Relaxed structures from a DFT study of P on Mg's site in MgZn3Se4 (P-43m)

They can include metastable forms and reference structures, such as a clean host or a free molecule. Learned potentials proposed many of the starting structures, and made any amorphous part.

A periodic cell (Mg5PSe24Zn18, charge -1), relaxed in HSE06:
48
Lattice="-5.7376 -5.7376 5.7376 -5.7376 5.7376 5.7376 -5.7376 0 -11.4751" pbc="T T T"
Zn -8.52 0.031 -8.615
Se -9.939 -1.393 -7.194
Se -7.175 1.528 -7.215
Mg -11.472 0.012 -5.732
Mg -5.683 0.119 -5.702
Zn -8.579 2.891 -5.699
Zn -8.639 -2.854 -5.636
Se -10.06 -4.273 -4.32
Se -7.164 -1.405 -4.28
Se -9.998 1.478 -4.267
Se -12.936 -1.399 -4.209
Zn -11.378 -2.855 -2.9
Zn -5.759 -2.87 -2.896
Zn -8.572 0.022 -2.86
Zn -14.352 0.032 -2.792
Zn -11.425 2.889 -2.841
Zn -2.181 -0.649 -2.185
Se -7.231 -4.205 -1.45
Se -9.998 -1.399 -1.459
Se -7.185 1.536 -1.506
Se -10.007 4.334 -1.461
Se -4.293 -1.556 -1.413
Se -12.955 1.532 -1.441
Mg -5.72 0.051 -0.074
Mg -11.503 0.023 -0.011
Zn -8.641 2.87 -0.029
Zn -8.681 -2.852 0.055
Se -7.188 -1.377 1.411
Se -4.179 1.426 1.392
Se -7.15 4.181 1.434
Se -9.938 -4.282 1.526
Se -12.964 -1.403 1.482
Se -10.021 1.475 1.453
Zn -11.412 -2.848 2.771
Zn -14.394 0.125 2.836
Zn -5.675 2.749 2.78
Zn -5.701 -2.719 2.866
Zn -8.606 0.004 2.862
Se -7.337 -3.976 4.118
Se -4.302 4.187 4.234
Se -10.061 -1.381 4.277
Se -7.201 1.462 4.268
P -6.249 5.395 5.23
Mg -11.542 0.049 5.749
Zn -8.602 -2.73 5.757
Zn -8.686 2.748 5.798
Se -7.237 4.171 7.187
Se -10.08 1.426 7.29

A periodic cell (Mg5PSe24Zn18, charge -2, net moment 1 μB), relaxed in HSE06:
48
Lattice="-5.7376 -5.7376 5.7376 -5.7376 5.7376 5.7376 -5.7376 0 -11.4751" pbc="T T T"
Zn -8.374 -0.046 -8.668
Se -9.849 -1.343 -7.158
Se -7.084 1.447 -7.182
Se -10.053 4.215 -7.067
Zn -8.577 2.825 -5.771
Mg -11.455 -0.005 -5.715
Mg -5.634 0.01 -5.674
Zn -8.653 -2.929 -5.637
Se -10.114 -4.374 -4.38
Se -7.167 -1.484 -4.27
Se -12.815 4.219 -4.327
Se -9.968 1.432 -4.235
Se -12.885 -1.359 -4.108
Se -4.139 1.358 -4.143
Zn -11.348 -2.932 -2.898
Zn -8.571 -0.047 -2.862
Zn -11.515 2.826 -2.865
Zn -14.422 -0.059 -2.663
Zn -2.519 -0.511 -2.508
Se -7.302 -4.292 -1.458
Se -7.151 1.463 -1.535
Se -10.009 4.236 -1.472
Se -4.35 -1.676 -1.383
Se -9.973 -1.478 -1.426
Se -12.952 1.459 -1.389
P -0.998 0.33 -0.985
Mg -5.622 0.083 -0.081
Zn -8.605 2.802 -0.07
Mg -11.491 -0.044 0.011
Zn -8.622 -2.89 0.102
Se -7.162 -1.303 1.356
Se -10.02 1.447 1.447
Se -4.118 1.452 1.441
Se -7.128 4.075 1.393
Se -12.931 -1.499 1.486
Zn -11.37 -2.871 2.83
Zn -5.572 -2.575 2.835
Zn -14.441 0.02 2.785
Zn -8.587 0.025 2.878
Zn -11.538 2.78 2.875
Zn -5.577 2.808 2.907
Se -7.522 -3.44 3.94
Se -10.113 -1.298 4.306
Se -7.179 1.456 4.291
Mg -11.581 0.085 5.824
Zn -8.631 -2.573 5.89
Zn -8.571 2.799 5.893
Se -10.049 1.439 7.339

A periodic cell (Mg5PSe24Zn18, charge -3), relaxed in HSE06:
48
Lattice="-5.7376 -5.7376 5.7376 -5.7376 5.7376 5.7376 -5.7376 0 -11.4751" pbc="T T T"
Zn -8.371 -0.017 -8.637
Se -7.091 1.488 -7.155
Se -9.711 -1.399 -7.105
Se -10.096 4.37 -7.008
Zn -8.651 2.873 -5.797
Mg -5.685 -0.018 -5.672
Zn -8.581 -3.016 -5.606
Se -10.083 -4.423 -4.356
Se -10.005 1.399 -4.278
Se -12.77 4.312 -4.34
Se -12.916 -1.568 -4.238
Se -7.158 -1.512 -4.208
Se -4.226 1.416 -4.178
Zn -11.34 -2.944 -2.927
Zn -11.522 2.84 -2.898
Zn -8.579 -0.015 -2.837
Zn -14.312 -0.203 -2.732
Zn -2.832 -0.096 -2.503
Se -9.973 -1.499 -1.453
Se -7.181 1.541 -1.512
Se -7.27 -4.354 -1.394
Se -4.354 -1.691 -1.357
Se -12.901 1.402 -1.431
Se -10.011 4.207 -1.426
Mg -5.532 0.187 -0.135
Mg -11.434 -0.044 0.023
Zn -8.553 -2.856 0.119
Zn -8.583 2.844 0.08
Se -7.178 -1.143 1.165
Se -12.951 -1.472 1.465
Se -10.002 1.409 1.529
Se -7.233 4.25 1.582
Se -4.349 1.413 1.728
Zn -5.169 -2.669 2.69
Zn -14.429 0.001 2.843
Zn -11.417 -2.801 2.853
Zn -8.548 -0.147 2.937
Zn -11.524 2.736 2.938
Zn -5.705 2.944 3.061
Se -7.299 -3.12 3.372
Se -7.18 1.4 4.316
Se -10.041 -1.495 4.404
P -7.3 -4.846 4.876
Mg -5.733 -0.138 5.716
Mg -11.509 -0.017 5.848
Zn -8.453 2.851 5.837
Zn -8.559 -3.206 5.902
Se -9.806 1.32 7.199

A periodic cell (Mg5PSe24Zn18, charge +3), relaxed in DD-RSH-CAM with forces of up to 0.15 eV/Å left:
48
Lattice="-5.7376 -5.7376 5.7376 -5.7376 5.7376 5.7376 -5.7376 0 -11.4751" pbc="T T T"
Zn -8.639 0.163 -8.569
Se -7.233 1.506 -7.132
Zn -8.546 -2.824 -5.866
Mg -5.771 0.008 -5.659
Zn -8.576 2.86 -5.574
Se -10.166 -4.422 -4.438
Se -7.252 -1.52 -4.281
Se -10.019 1.416 -4.281
Se -12.97 -1.432 -4.231
Zn -2.939 -0.134 -2.926
Zn -11.581 -2.832 -2.808
Zn -8.593 -0.031 -2.847
Zn -5.731 2.829 -2.837
Zn -11.314 2.864 -2.847
Se -7.223 -4.295 -1.513
Se -10 -1.538 -1.499
Se -4.348 -1.44 -1.451
Se -7.215 1.449 -1.456
Se -12.87 1.505 -1.511
Se -10.038 4.322 -1.412
Se -15.915 -1.258 -1.288
Zn -8.606 -2.932 -0.005
Mg -11.405 -0.005 -0.049
Mg -5.807 -0.003 0.046
Zn -8.605 2.855 -0.002
Se -1.293 -1.253 1.277
Se -12.863 -1.442 1.445
Se -7.175 4.321 1.41
Se -9.987 -4.292 1.507
Se -7.211 -1.542 1.495
Se -9.995 1.448 1.451
Se -4.338 1.507 1.502
Zn -5.622 -2.828 2.798
Zn -8.616 -0.031 2.842
Zn -11.48 2.829 2.83
Zn -5.887 2.871 2.845
Zn -14.271 -0.138 2.921
Se -4.238 -1.426 4.225
Se -9.964 -1.516 4.274
Se -7.188 1.419 4.271
Se -7.045 -4.423 4.433
Zn -8.635 2.859 5.563
P -5.735 -5.685 5.734
Mg -11.443 0.008 5.658
Mg -5.736 -0.022 5.735
Zn -8.666 -2.822 5.854
Se -9.975 1.506 7.125
Zn -8.569 0.158 8.559

A periodic cell (Mg5PSe24Zn18, charge +2, net moment 1 μB), relaxed in DD-RSH-CAM with forces of up to 0.11 eV/Å left:
48
Lattice="-5.7376 -5.7376 5.7376 -5.7376 5.7376 5.7376 -5.7376 0 -11.4751" pbc="T T T"
Zn -8.627 0.102 -8.581
Se -7.219 1.488 -7.157
Zn -8.572 -2.848 -5.818
Mg -5.756 0.007 -5.686
Zn -8.589 2.87 -5.642
Se -10.108 -4.358 -4.373
Se -7.234 -1.498 -4.283
Se -12.954 -1.444 -4.254
Se -10.019 1.439 -4.283
Zn -2.901 -0.08 -2.896
Zn -8.599 -0.014 -2.858
Zn -5.73 2.846 -2.851
Zn -11.376 2.875 -2.862
Zn -11.544 -2.849 -2.835
Se -7.219 -4.288 -1.499
Se -10.009 -1.507 -1.488
Se -4.32 -1.445 -1.455
Se -12.895 1.49 -1.499
Se -7.207 1.454 -1.459
Se -15.824 -1.358 -1.383
Se -10.029 4.309 -1.431
Zn -8.605 -2.905 -0.004
Mg -11.433 0 -0.03
Mg -5.78 -0.001 0.027
Zn -8.604 2.86 -0.003
Se -12.892 -1.447 1.449
Se -1.379 -1.349 1.369
Se -7.181 4.31 1.427
Se -9.992 -4.288 1.491
Se -7.201 -1.512 1.484
Se -10.001 1.454 1.454
Se -4.314 1.488 1.488
Zn -5.666 -2.852 2.831
Zn -11.478 2.844 2.844
Zn -14.311 -0.082 2.889
Zn -8.609 -0.015 2.852
Zn -5.827 2.878 2.855
Se -4.255 -1.442 4.248
Se -9.979 -1.494 4.277
Se -7.189 1.442 4.274
Se -7.107 -4.359 4.373
Zn -8.62 2.871 5.629
P -5.737 -5.718 5.736
Mg -11.455 0.01 5.683
Mg -5.738 -0.009 5.734
Zn -8.64 -2.846 5.81
Se -9.988 1.49 7.152
Zn -8.583 0.097 8.575

A periodic cell (Mg5PSe24Zn18, charge +1), relaxed in DD-RSH-CAM:
48
Lattice="-5.7376 -5.7376 5.7376 -5.7376 5.7376 5.7376 -5.7376 0 -11.4751" pbc="T T T"
Se -7.2 1.466 -7.183
Zn -8.585 -2.856 -5.779
Mg -5.743 0 -5.711
Zn -8.587 2.861 -5.693
Se -10.033 -4.289 -4.293
Se -7.213 -1.477 -4.278
Se -10.014 1.451 -4.283
Zn -8.603 -0.007 -2.865
Zn -2.89 -0.037 -2.89
Zn -11.416 2.869 -2.861
Zn -5.736 2.861 -2.861
Zn -11.509 -2.851 -2.846
Se -7.206 -4.274 -1.476
Se -15.755 -1.453 -1.456
Se -10.013 -1.474 -1.471
Se -4.296 -1.451 -1.461
Se -12.916 1.476 -1.481
Se -7.203 1.459 -1.463
Se -10.018 4.292 -1.445
Zn -8.607 -2.879 -0.003
Mg -11.457 0.005 -0.011
Mg -5.761 -0.002 0.006
Zn -8.603 2.863 -0.001
Se -1.437 -1.429 1.433
Se -7.19 4.293 1.444
Se -10.008 -4.275 1.471
Se -12.917 -1.452 1.454
Se -7.2 -1.48 1.471
Se -10.007 1.46 1.458
Se -4.294 1.469 1.466
Zn -5.7 -2.855 2.845
Zn -14.321 -0.039 2.885
Zn -8.609 -0.006 2.86
Zn -2.882 0.053 2.88
Zn -11.475 2.859 2.856
Zn -5.782 2.866 2.851
Se -7.188 -4.287 4.296
Se -10.005 -1.468 4.274
Se -4.265 -1.452 4.262
Se -7.193 1.451 4.274
P -5.736 -5.731 5.734
Mg -11.47 0.009 5.714
Mg -5.735 -0.003 5.733
Zn -8.618 2.864 5.676
Zn -8.633 -2.848 5.771
Se -7.202 -1.455 7.201
Se -9.999 1.473 7.178
Zn -8.587 0.044 8.586

A periodic cell (Mg5PSe24Zn18, net moment 1 μB), relaxed in DD-RSH-CAM with forces of up to 0.12 eV/Å left:
48
Lattice="-5.7376 -5.7376 5.7376 -5.7376 5.7376 5.7376 -5.7376 0 -11.4751" pbc="T T T"
Se -7.203 1.456 -7.205
Zn -8.571 -2.872 -5.789
Mg -5.742 0.004 -5.752
Zn -8.658 2.916 -5.808
Se -7.187 -1.47 -4.294
Se -9.985 1.446 -4.308
Se -9.954 -4.249 -4.24
Se -12.958 4.199 -4.23
Zn -11.483 -2.862 -2.858
Zn -8.596 -0.009 -2.883
Zn -2.864 -0.043 -2.924
Zn -11.415 2.811 -2.861
Se -7.184 -4.28 -1.472
Se -4.261 -1.464 -1.47
Se -10.017 -1.447 -1.461
Se -12.926 1.428 -1.482
Se -7.183 1.454 -1.48
Se -10.009 4.27 -1.459
Zn -8.599 -2.867 -0.022
Mg -11.473 0 0.01
Mg -5.721 0.007 -0.017
Zn -8.585 2.857 -0.009
P -0.36 0.355 0.356
Se -10.004 -4.284 1.431
Se -12.931 -1.489 1.433
Se -7.178 -1.462 1.431
Se -4.263 1.456 1.447
Se -7.165 4.252 1.445
Se -9.999 1.458 1.454
Zn -11.461 -2.878 2.85
Zn -5.681 -2.86 2.812
Zn -14.299 -0.053 2.873
Zn -8.587 -0.01 2.854
Zn -2.877 -0.002 2.874
Zn -11.46 2.865 2.856
Zn -5.658 2.912 2.904
Se -7.228 -4.23 4.184
Se -7.16 1.451 4.239
Se -10.018 -1.451 4.261
Se -4.288 -1.462 4.288
Se -4.378 4.375 4.373
Zn -8.607 -2.862 5.724
Mg -11.469 0.001 5.732
Mg -5.75 -0.003 5.748
Zn -8.591 2.823 5.68
Se -7.201 -1.468 7.197
Se -9.981 1.436 7.181
Zn -8.653 -0.067 8.652

A periodic cell (Mg5PSe24Zn18, charge -1), relaxed in DD-RSH-CAM with forces of up to 0.11 eV/Å left:
48
Lattice="-5.7376 -5.7376 5.7376 -5.7376 5.7376 5.7376 -5.7376 0 -11.4751" pbc="T T T"
Zn -8.511 0.033 -8.615
Se -9.944 -1.383 -7.188
Se -7.164 1.524 -7.203
Mg -11.473 0.014 -5.733
Mg -5.676 0.12 -5.696
Zn -8.579 2.892 -5.695
Zn -8.641 -2.854 -5.638
Se -10.067 -4.281 -4.328
Se -7.159 -1.396 -4.291
Se -10.003 1.469 -4.271
Se -12.929 -1.39 -4.213
Zn -11.377 -2.855 -2.901
Zn -5.762 -2.869 -2.901
Zn -8.573 0.018 -2.857
Zn -14.354 0.034 -2.786
Zn -11.423 2.89 -2.841
Zn -2.214 -0.614 -2.218
Se -7.18 1.532 -1.502
Se -10.014 4.344 -1.456
Se -7.226 -4.209 -1.444
Se -4.309 -1.547 -1.41
Se -10.004 -1.398 -1.443
Se -12.947 1.529 -1.434
Mg -5.722 0.055 -0.078
Mg -11.504 0.024 -0.01
Zn -8.644 2.871 -0.031
Zn -8.681 -2.863 0.067
Se -7.182 -1.368 1.4
Se -4.185 1.415 1.386
Se -10.027 1.467 1.447
Se -7.147 4.188 1.419
Se -9.921 -4.32 1.544
Se -12.949 -1.402 1.481
Zn -11.399 -2.86 2.773
Zn -14.39 0.125 2.835
Zn -5.678 2.751 2.778
Zn -5.698 -2.716 2.858
Zn -8.607 0.005 2.862
Se -7.326 -3.976 4.128
Se -4.313 4.192 4.246
Se -10.07 -1.374 4.284
Se -7.196 1.46 4.273
P -6.25 5.382 5.231
Mg -11.546 0.051 5.746
Zn -8.608 -2.727 5.761
Zn -8.689 2.75 5.794
Se -7.228 4.176 7.176
Se -10.087 1.416 7.283

A periodic cell (Mg5PSe24Zn18, charge -2, net moment 1 μB), relaxed in DD-RSH-CAM:
48
Lattice="-5.7376 -5.7376 5.7376 -5.7376 5.7376 5.7376 -5.7376 0 -11.4751" pbc="T T T"
Zn -8.371 -0.043 -8.669
Se -9.856 -1.336 -7.153
Se -7.076 1.442 -7.172
Se -10.058 4.218 -7.058
Zn -8.576 2.824 -5.765
Mg -11.455 -0.005 -5.715
Mg -5.636 0.005 -5.675
Zn -8.657 -2.929 -5.639
Se -10.119 -4.383 -4.387
Se -7.162 -1.48 -4.277
Se -12.808 4.223 -4.334
Se -9.974 1.422 -4.238
Se -12.878 -1.354 -4.114
Se -4.141 1.333 -4.145
Zn -11.348 -2.933 -2.9
Zn -8.571 -0.051 -2.858
Zn -11.512 2.827 -2.865
Zn -14.425 -0.058 -2.662
Zn -2.534 -0.476 -2.522
Se -7.299 -4.297 -1.454
Se -7.144 1.458 -1.529
Se -10.013 4.242 -1.464
Se -4.353 -1.664 -1.378
Se -9.979 -1.478 -1.413
Se -12.944 1.453 -1.384
Mg -5.622 0.085 -0.085
Zn -8.604 2.802 -0.067
Mg -11.491 -0.044 0.011
Zn -8.618 -2.895 0.11
Se -7.155 -1.294 1.346
Se -10.025 1.438 1.442
Se -4.125 1.443 1.435
Se -7.122 4.087 1.39
Se -12.917 -1.496 1.483
Zn -11.361 -2.876 2.834
Zn -5.574 -2.575 2.828
Zn -14.44 0.017 2.783
Zn -8.586 0.022 2.88
Zn -11.536 2.781 2.874
Zn -5.581 2.81 2.909
Se -7.531 -3.447 3.929
Se -10.123 -1.29 4.313
Se -7.173 1.449 4.297
P -6.722 -5.397 4.766
Mg -11.585 0.087 5.822
Zn -8.637 -2.574 5.888
Zn -8.571 2.8 5.89
Se -10.057 1.431 7.33

A periodic cell (Mg5PSe24Zn18, charge -3), relaxed in DD-RSH-CAM:
48
Lattice="-5.7376 -5.7376 5.7376 -5.7376 5.7376 5.7376 -5.7376 0 -11.4751" pbc="T T T"
Zn -8.372 -0.009 -8.644
Se -9.722 -1.392 -7.105
Se -7.087 1.484 -7.147
Se -10.104 4.381 -6.997
Zn -8.654 2.874 -5.794
Mg -5.691 -0.023 -5.675
Zn -8.587 -3.018 -5.61
Se -10.092 -4.432 -4.363
Se -10.009 1.389 -4.283
Se -12.766 4.318 -4.348
Se -12.907 -1.554 -4.242
Se -7.154 -1.512 -4.216
Se -4.238 1.399 -4.183
Zn -11.339 -2.945 -2.927
Zn -11.518 2.841 -2.901
Zn -8.578 -0.019 -2.834
Zn -14.319 -0.197 -2.731
Zn -2.828 -0.086 -2.513
Se -7.175 1.535 -1.507
Se -7.267 -4.363 -1.389
Se -4.358 -1.68 -1.357
Se -9.971 -1.501 -1.437
Se -12.892 1.398 -1.427
Se -10.018 4.208 -1.416
Mg -5.526 0.193 -0.138
Mg -11.433 -0.044 0.02
Zn -8.543 -2.864 0.135
Zn -8.583 2.836 0.084
Se -7.151 -1.141 1.161
Se -12.942 -1.465 1.458
Se -10 1.386 1.531
Se -7.229 4.257 1.573
Se -4.353 1.42 1.718
Zn -5.188 -2.639 2.666
Zn -14.432 -0.002 2.842
Zn -11.414 -2.802 2.854
Zn -8.538 -0.167 2.944
Zn -11.522 2.732 2.935
Zn -5.708 2.951 3.064
Se -7.313 -3.137 3.375
Se -7.173 1.39 4.321
Se -10.053 -1.49 4.422
P -7.28 -4.854 4.891
Mg -5.731 -0.137 5.715
Zn -8.454 2.852 5.831
Zn -8.557 -3.187 5.892
Mg -11.513 -0.012 5.853
Se -9.822 1.324 7.196

A periodic cell (Mg5PSe24Zn18, atomic moments summing to 0.5 μB), relaxed in r2SCAN:
48
Lattice="-5.7376 -5.7376 5.7376 -5.7376 5.7376 5.7376 -5.7376 0 -11.4751" pbc="T T T"
Se -7.128 -1.389 -10.076
Se -7.238 1.44 -7.2
Se -9.963 4.19 -7.244
Zn -8.597 -2.869 -5.734
Mg -5.737 -0.003 -5.743
Zn -8.613 2.813 -5.681
Se -7.199 -1.464 -4.263
Se -9.961 -4.229 -4.181
Se -10.041 1.452 -4.24
Zn -8.625 -0.018 -2.865
Zn -2.918 -0.044 -2.881
Zn -11.539 2.907 -2.908
Zn -5.745 2.87 -2.861
Zn -11.536 -2.872 -2.826
Se -10.033 -1.475 -1.457
Se -4.276 -1.497 -1.456
Se -12.953 1.462 -1.47
Se -7.214 1.461 -1.476
Se -10.022 4.242 -1.462
Se -7.215 -4.282 -1.447
Zn -8.611 -2.86 0.002
Mg -11.48 0.012 0.001
Mg -5.745 -0.007 -0.009
Zn -8.616 2.847 0
Se -10.016 -4.26 1.465
Se -12.947 -1.472 1.462
Se -7.211 -1.463 1.466
Se -4.295 1.441 1.495
Se -10.013 1.464 1.48
Se -7.218 4.256 1.469
Zn -2.841 -0.07 2.83
Zn -5.744 -2.875 2.861
Zn -14.333 -0.056 2.914
Zn -8.612 -0.006 2.872
Zn -5.793 2.824 2.872
Zn -11.487 2.852 2.879
Se -7.316 -4.21 4.219
Se -10.021 -1.462 4.278
Se -4.275 -1.488 4.271
Se -7.241 1.462 4.294
P -5.38 -5.372 5.375
Mg -5.732 -0.004 5.725
Zn -8.67 -2.866 5.792
Mg -11.477 0.009 5.758
Zn -8.56 2.917 5.8
Se -7.198 -1.478 7.19
Se -9.999 1.468 7.212
Zn -8.595 -0.006 8.595

A periodic cell (Mg5PSe24Zn18, atomic moments summing to 0.5 μB), relaxed in r2SCAN:
48
Lattice="-5.7376 -5.7376 5.7376 -5.7376 5.7376 5.7376 -5.7376 0 -11.4751" pbc="T T T"
Zn -8.594 0.055 -8.568
Se -9.979 -1.445 -7.187
Se -7.175 1.499 -7.202
Zn -8.65 -2.909 -5.674
Mg -11.466 0.011 -5.729
Mg -5.741 -0.005 -5.734
Zn -8.553 2.862 -5.678
Se -10.085 -4.343 -4.349
Se -7.199 -1.476 -4.265
Se -9.996 1.478 -4.252
Se -12.919 -1.454 -4.243
Se -12.976 4.205 -4.182
Zn -11.392 -2.9 -2.905
Zn -14.307 0.045 -2.868
Zn -8.586 -0.008 -2.869
Zn -2.877 0.013 -2.876
Zn -11.423 2.856 -2.802
Se -7.209 -4.253 -1.47
Se -15.672 -1.519 -1.496
Se -9.989 -1.46 -1.467
Se -4.262 -1.46 -1.467
Se -7.203 1.479 -1.471
Se -9.976 4.294 -1.456
Se -12.942 1.485 -1.436
Zn -8.597 -2.865 0.002
Mg -11.47 -0.007 0.004
Mg -5.728 0.014 -0.015
Zn -8.599 2.871 0.008
Se -10.015 -4.26 1.457
Se -12.94 -1.439 1.503
Se -7.198 -1.444 1.457
Se -10.003 1.472 1.47
Se -4.252 1.47 1.456
Se -7.197 4.28 1.479
Zn -14.387 0.073 2.83
Zn -11.468 -2.864 2.87
Zn -5.69 -2.802 2.856
Zn -8.601 0.006 2.872
Zn -11.474 2.864 2.872
Zn -5.732 2.861 2.856
Se -7.253 -4.158 4.205
Se -10.01 -1.448 4.278
Se -7.194 1.481 4.279
P -6.099 5.385 5.386
Mg -11.496 0.016 5.735
Zn -8.618 2.865 5.74
Zn -8.604 -2.811 5.776
Se -10.017 1.467 7.214
